Simulation summary

amorphous ternary oxide containing indium and zinc in a mole ratio of 1 to 5, O atom (bonded to 4 Zn; 3.27 Å from the defect) (the lower in shift of 2 such) at an O vacancy (charge +2; the missing O was bonded to 4 Zn; nearest metals Zn at 1.9 Å, Zn at 2.3 Å, Zn at 2.3 Å, Zn at 2.6 Å and Zn at 3.1 Å) / r²SCAN (remark: not checked against measurements; a learned potential made the glass; without the cell's charged background, about 0.2 eV higher per unit of positive charge; with the core hole its sign may differ) / initial-state O 1s binding-energy shift (relative to its element's mean in the defect-free film) -0.28 eV / initial-state O 1s binding-energy shift (relative to the same atom without the defect) -0.09 eV
gas-phase dissociative electron attachment e⁻ + SeH(vinyl) → Se(vinyl) + H⁻ / PBE0-D3(BJ)//ωB97X-D3(BJ) (remark: not checked against measurements) / thermochemical threshold energy at 0 K 2.42 eV
amorphous InGaZnO4 generated with a cooling rate of 270 K/ps, O atom (bonded to 1 Ga and 2 Zn; to 1 Ga and 3 Zn without the defect; 2.72 Å from the defect) at an O vacancy holding one H (charge -1; as H on metal; the missing O was bonded to 2 In and 1 Ga; nearest metals Zn at 1.5 Å, In at 1.9 Å, Zn at 2.1 Å, Zn at 2.6 Å and Ga at 3.0 Å) / LAK on r2SCAN geometries (remark: such values missed their lab check; a learned potential made the glass; metals trap two of the electrons, and in HSE06 such forms are almost never as stable as charge +1; includes a lasting rearrangement of the glass) / quadrupole coupling C_Q of ¹⁷O 5.01 MHz
LaZn4 in Cmcm, after r2SCAN structural relaxation, unit cell with c < a < b / HSE / product ρλ of resistivity and mean free path (constant mean free path, along a) 18.9 ×10⁻¹⁶ Ω m² / product ρλ of resistivity and mean free path (constant mean free path, along b) 18.7 ×10⁻¹⁶ Ω m² / product ρλ of resistivity and mean free path (constant mean free path, along c) 14.7 ×10⁻¹⁶ Ω m² / product ρλ of resistivity and mean free path (constant mean free path, from the conductivity's mean over directions) 17.2 ×10⁻¹⁶ Ω m²
PZT 50/50 in R3m, interstitial Cu atom (Cu_i), each chemical potential set to the energy per atom of the pure element / r2SCAN with HSE06 band edges (remark: a lower state may be missing; not checked against measurements) / formation energy with Fermi level in mid gap 1.69 eV / most stable charge with Fermi level in mid gap 1 e
second transition state in the aqueous cleavage of the Si-O bond of Si(OSiH3)2(CH3)-OSiH3 (a cluster model of a low-k organosilicate) by water (helped by NH3), 3 further explicit waters, etchant at 1 mol/L, associative path; at this point: Si-O breaks / ωB97M-V/SMD//B3LYP-D4 / Si-O Wiberg bond order (bond to the leaving group) 0.22 / intrinsic atomic orbital charge on the central Si 1.77 e / intrinsic atomic orbital charge on the leaving O -1.02 e
platinum in Fm-3m, adsorbed atomic S on the (111) surface, S in a mid-terrace hcp site on unreconstructed vicinal (332), coordinated to 3 terrace Pt, close-packed B-type steps (triangular microfacet), terrace width 12.8 Å, one S per 8.3 Å of step / GGA-PBEsol / height above the unrelaxed terrace 1.62 Å / shortest S-Pt distance 2.25 Å
Sr-doped m-HfO2 (P21/c), 3.12 cat% Sr, with 1.56% compensating O vacancies, epitaxial constraint: polar phase (111), biaxial strain -2%, orientation of lowest energy for this phase, 1 SQS, Hf31SrO63 / DFT-LDA (remark: not checked against measurements; the monoclinic phase is strongly distorted) / energy relative to the polar Pca21 film 29.0 meV per formula unit